Calculated properties

Crystal, Space group, System, Method, Remark, Result
CoGe, Pm-3m, on the lattice of CoFe, r2SCAN, -, density of states within about 0.2 eV of the Fermi level 0.217 states/eV per atom; mean Fermi velocity 8.104 10⁵ m/s; spin polarisation near the Fermi level 27.92 %; largest spin moment on one atom 0.953 μB
CuCoGe2, #58, -, RPBE, -, density of states within about 0.2 eV of the Fermi level 0.597 states/eV per atom
VTaC2, #166, -, r2SCAN, -, density of states within about 0.2 eV of the Fermi level 0.396 states/eV per atom; mean Fermi velocity 5.024 10⁵ m/s
Ni2Pd2SiGe3, #6, +1.2% biaxial strain in the (001) plane, PBE, -, "density of states within about 0.2 eV of the Fermi level 0.316 states/eV per atom; energy relative to the unstrained cell 2.238 meV/atom; mean in-plane stress, positive in tension 2.086 GPa"
NbMo, Pm-3m, on the lattice of WMo, PBEsol, -, density of states within about 0.2 eV of the Fermi level 0.531 states/eV per atom; mean Fermi velocity 9.239 10⁵ m/s
Al3Ag, #12, -0.8% biaxial strain in the (001) plane, PBEsol, "doubtful: the k-mesh, or the interpolation on it, may be too coarse", density of states within about 0.2 eV of the Fermi level 0.328 states/eV per atom
Fe3MnN, #221, -1% uniaxial strain along [110], WC, -, density of states within about 0.2 eV of the Fermi level 1.433 states/eV per atom; spin polarisation near the Fermi level -14.80 %; largest spin moment on one atom 3.420 μB
Hf2CN, #166, +1% biaxial strain in the (0001) plane, PBEsol, -, "density of states within about 0.2 eV of the Fermi level 0.221 states/eV per atom; mean Fermi velocity 9.033 10⁵ m/s; mean in-plane stress, positive in tension 5.557 GPa"
Ti2IrCu, P4/mmm, -, PBEsol, -, density of states within about 0.2 eV of the Fermi level 0.910 states/eV per atom; mean Fermi velocity 2.092 10⁵ m/s
LaPd5, P6/mmm, -, PBEsol, -, density of states within about 0.2 eV of the Fermi level 0.841 states/eV per atom
breithauptite (NiSb), P63/mmc, +2% uniaxial strain along [0001], r2SCAN, -, "density of states within about 0.2 eV of the Fermi level 0.435 states/eV per atom; mean Fermi velocity 6.803 10⁵ m/s; energy relative to the unstrained cell 2.792 meV/atom; uniaxial stress, positive in tension 2.850 GPa"
Nb3HfN4, #25, +1.5% biaxial strain in the (010) plane, LDA, -, density of states within about 0.2 eV of the Fermi level 0.348 states/eV per atom
VNbO4, Cmmm, +2.4% uniaxial strain along [100], PBEsol, -, "density of states within about 0.2 eV of the Fermi level 0.524 states/eV per atom; spin polarisation near the Fermi level 80.23 %; largest spin moment on one atom 1.446 μB; energy relative to the unstrained cell 8.310 meV/atom; uniaxial stress, positive in tension 10.65 GPa"
Ru2B3, #194, -, MS2, -, density of states within about 0.2 eV of the Fermi level 0.188 states/eV per atom
HfMoS4, #187, -, r2SCAN+D3(BJ), -, density of states within about 0.2 eV of the Fermi level 0.190 states/eV per atom; shear modulus (Hill average) 26.86 GPa; Young's modulus (Hill average) 68.45 GPa; elastic constant C11 180.6 GPa; elastic constant C12 68.21 GPa; elastic constant C13 7.99 GPa
SnVS4, #164, -, PBE+D3(BJ), doubtful, density of states within about 0.2 eV of the Fermi level 0.297 states/eV per atom; spin polarisation near the Fermi level 90.92 %